Simulation summary

1. F4FeNa (P-3, no. 147): DFT (PBE) formation energy -2.38 eV per atom